Simulation summary

bare tungsten(110), reaction MoOF4 → MoF4* + O* at a full inhibitor layer of butanethiol (bound by BuSH → C4H9S* + ½ H2; 6.1 per nm²), 1.48 nm² surface unit cell | r2SCAN+rVV10 (remark: not checked against measurements; from a constrained structure, not a true saddle; the inhibitors move aside, over an unknown barrier; the top may be a constrained point on the way into the layer) | transition-state energy (relative to the separated reactants): 0.32 eV | shift of the transition-state energy by the inhibitor (inhibited less uninhibited surface, each at its best site): 4.59 eV
amorphous SiO2 surface bearing 4.1 OH groups per nm², reaction O-[C3H9Si]* + Ta(NtBu)(NMe2)3 → O-Ta(NtBu)(NMe2)2* + [C3H9Si]NMe2 (Ta(NtBu)(NMe2)3 = (tert-butylimido)tris(dimethylamido)tantalum) at a full inhibitor layer of (dimethylamino)trimethylsilane (bound by SiMe3(NMe2) + H* → SiC3H9* + C2H7N; 2.8 per nm²), 1.45 nm² surface unit cell | optB88-vdW//r2SCAN+rVV10 (remark: not checked against measurements; from a constrained structure, not a true saddle; one patch of a glass that a learned potential made; the slab has a lower form) | transition-state energy (relative to the separated reactants): 1.63 eV | activation barrier (from the adsorbed state): 2.57 eV
amorphous HfO2 bearing 6.7 fluorine atoms per square nanometer, reaction F* + HfCl4 → Cl* + HfFCl3 at a full inhibitor layer of aniline (bound by aniline → aniline*; 3.3 per nm²), 1.19 nm² surface unit cell | r2SCAN+rVV10 (remark: one patch of a glass that a learned potential made; the slab has a lower form) | Bader charge of the reacting F atom at the transition state: -0.76 e | Bader charge of the reacting Cl atom at the transition state: -0.69 e
bare TiN(100) slab, reaction C2H5S* + H2 → EtSH + H* at a full inhibitor layer of ethanethiol (bound by EtSH → C2H5S* + ½ H2; 5.0 per nm²), 1.78 nm² surface unit cell | RPBE//r2SCAN+rVV10 (remark: r2SCAN+rVV10 missed its lab check on layers' densities and losses) | reaction energy (from the separated reactants to the separated products): 0.59 eV
bare ruthenium(0001), reaction C2H5S* → C2H5* + S* at a full inhibitor layer of diethyl disulfide (bound by Et2S2 → 2 C2H5S*; 2.5 per nm²), 1.57 nm² surface unit cell | transition-state theory on optB88-vdW//r2SCAN+rVV10 (remark: r2SCAN+rVV10 missed its lab check on layers' densities and losses; the loss may only thin the layer; the product can fall back, so it assumes a further step that takes 1 s; the products may lie far above their lowest places; with estimated vibrations) | log10 of the net rate per site in s⁻¹, ignoring competing reactions (150 °C): 0.6 | log10 of the net rate per site in s⁻¹, ignoring competing reactions (250 °C): 0.5 | log10 of the net rate per site in s⁻¹, ignoring competing reactions (350 °C): 0.4 | log10 of the net rate per site in s⁻¹, ignoring competing reactions (450 °C): 0.3
bare copper(111), tricarbonyl(trimethylenemethane)ruthenium adsorbed on a full inhibitor layer of octylphosphonic acid (bound by OctPO3H2 → PC8H18O3* + ½ H2; 5.4 per nm²), less one molecule per cell,, 1.48 nm² surface unit cell | r2SCAN+rVV10 (remark: the reference layer relaxed to a lower form) | shortest distance from the molecule's H to an inhibitor's H: 2.30 Å | height of the precursor's Ru above the undisturbed layer's top heavy atom: 3.0 Å | net Bader charge of the adsorbed molecule: -0.01 e
bare cobalt(0001), reaction MoCl5 → MoCl5* (between the inhibitors) at a full inhibitor layer of butylphosphonic acid (bound by BuPO3H2 → PC4H10O3* + ½ H2; 5.4 per nm²), less one molecule per cell,, 1.47 nm² surface unit cell | optB88-vdW//r2SCAN+rVV10 (remark: not checked against measurements; the adsorbed precursor is ionized, so this holds only at about one per cell; the inhibitors move aside, over an unknown barrier; the top may be a constrained point on the way into the layer) | activation barrier (from the adsorbed state): 1.43 eV
native cobalt oxide, modelled as wurtzite CoO(0001) with 5.7 bridging OH/nm², reaction Ru(cymene)(chd) → C16H21Ru* + H* (by C-H scission, and then H2O leaves to the gas, taking the surface's OH with it; Ru(cymene)(chd) = (1,3-cyclohexadiene)(p-cymene)ruthenium), 10 Pa gas pressure, 1.40 nm² cell | transition-state theory on HSE06-D3(BJ)//r2SCAN+rVV10 (remark: r2SCAN+rVV10 missed its lab check on sticking probabilities; a lower path may exist; with estimated vibrations) | Arrhenius activation energy of the reaction from the adsorbed state (250 °C): 1.26 eV | log10 of the rate constant of the reaction from the adsorbed state in s⁻¹ (250 °C): 0.1 | log10 of the reverse rate constant in s⁻¹ (250 °C): 7.8 | log10 of the reaction probability per collision (250 °C): -8.8
NiSi(010) without adsorbates, in the Pnma convention that takes b as the shortest axis, reaction MoO2Cl2 → MoOCl2* + O* at a full inhibitor layer of butanethiol (bound by BuSH → C4H9S* + H*; 4.4 per nm²), less one molecule per cell,, 10 Pa gas pressure, 1.13 nm² cell | transition-state theory on optB88-vdW//r2SCAN+rVV10 (remark: not checked against measurements; from a constrained structure, not a true saddle; the rate leaves out the wait in a deeper state, so may be far too fast; the reference layer relaxed to a lower form; the slab has a lower form; the top may be a constrained point on the way into the layer; with estimated vibrations) | log10 of the rate constant of the reaction from the adsorbed state in s⁻¹ (400 °C): 9.1
bare Mo(110), reaction MoO2Br2 → MoOBr2* + O* at a full inhibitor layer of acetylacetone (enol) (bound by Hacac → C5H7O2* + ½ H2; 3.3 per nm²), 1.54 nm² cell | optB88-vdW//r2SCAN+rVV10 (remark: not checked against measurements; the top may be a constrained point on the way into the layer) | transition-state energy (relative to the separated reactants): -0.15 eV | shift of the transition-state energy by the inhibitor (inhibited less uninhibited surface, each at its best site): 4.80 eV
(2×1)-reconstructed Si(100) with each dimer capped by one OH and one H (OH groups all on the same side of the row), reaction O-H* + HfCp(NMe2)3 → O-Hf(C5H5)(NMe2)2* + HNMe2 (HfCp(NMe2)3 = (cyclopentadienyl)tris(dimethylamido)hafnium), 10 Pa gas pressure, 1.18 nm² cell | transition-state theory on ωB97M-V//r2SCAN+rVV10 (remark: r2SCAN+rVV10 missed its lab check on sticking probabilities) | log10 of the rate constant of the reaction from the adsorbed state in s⁻¹ (250 °C): 13.0 | log10 of the reverse rate constant in s⁻¹ (250 °C): 5.5 | log10 of the reaction probability per collision (250 °C): 0.0
amorphous Al2O3 surface bearing 7.2 OH groups per nm², reaction O-H* + Ru(acac)2(CO)2 → O-Ru(acac)(CO)2* + Hacac (Ru(acac)2(CO)2 = bis(acetylacetonato)dicarbonylruthenium), 2.22 nm² surface unit cell | r2SCAN+rVV10 (remark: not checked against measurements; one patch of a glass that a learned potential made; the slab has a lower form) | reaction energy (from the separated reactants to the adsorbed products): -0.65 eV | reaction energy (from the separated reactants to the separated products): 0.96 eV | desorption energy of the gaseous product: 1.61 eV